Calculated properties

| compound | space group | system | functional | remark | result |
|---|---|---|---|---|---|
| TiTa | Pm3̄m | - | MACE-MPA-0 (machine-learned potential) | - | volume 17.4 Å³ per atom |
| AgNaClBr | R3m | (112̄0) facet, 4.1 Å thick film | HSE06@PBE | - | theoretical smallest direct gap 3.986 eV |
| V₂Zr | I4₁/amd | Ti replacing Zr, -1.2% biaxial strain in the (001) plane, 1/8 doping | LDA | - | density of states within about 0.4 eV of the Fermi level 1.722 states/eV per atom |
| Mo₂Nb | P3̄m1 | (101̄0) facet, 5.3 Å thick film | PET-MAD-S 1.6 (machine-learned potential) | doubtful: the cells may differ in a second way, such as a distortion that only some of them made, so their differences needn't come from the stated change | surface energy 2.44 J/m² |
| W₃S₄Se₂ | Cm | - | LAK | - | hole mass (harmonic mean over directions) 0.708 m_e |
| MgHgZn2S4 | P3m1 | (11-20) surface, 5.9 Å film | PBEsol | - | electron affinity 3.90 eV |
| Mo₃Cr₃Si₂ | R32 | - | MACE-MPA-0 (machine-learned potential) | - | volume 13.2 Å³ per atom |
| S | P3₁21 | Br at a substitutional site, 1 in every 27 substituted | PBE | - | net spin moment of the cell 1 μB; largest spin moment on one atom 0.138 μB |
| MoSi₂C₃ | P3m1 | neutral Cu interstitial, 24-atom host supercell | PBE | - | largest shift of a host atom 0.124 Å |
| ordered KBr₀.₅Cl₀.₅ | P4/mmm | neutral K vacancy (next to 2 Br and 4 Cl), vs. pure elements, 32 atoms/cell | PBEsol | - | formation energy 5.10 eV |
| ordered CdSe₀.₂Te₀.₈ | R3m | - | PBEsol | - | volume 32.6 Å³ per atom |
| InAlNiCo | I4/mmm | - | revPBE | - | net magnetic moment 0.17 μB per atom |
| ordered Cd₀.₂₅Zn₀.₇₅Se₀.₅Te₀.₅ | Pm | - | r2SCAN | - | lattice constant a 5.968 Å; lattice constant b 4.226 Å; lattice constant c 8.551 Å |
| TiO₂ | I4₁/amd | Al replacing Ti, +2.4% biaxial strain in the (001) plane, 1/8 doping | PBEsol | - | net spin moment of the cell 0.997 μB; largest spin moment on one atom 0.109 μB |
| Cd₂SnTe₃ | I4/mmm | (100) facet, 8.8 Å thick film | LDA | - | ionization potential 5.00 eV |
| ordered Ta₁.₅Nb₀.₅GeSe | C2 | - | PET-MAD-S 1.6 (machine-learned potential) | - | formation energy -0.44 eV per atom |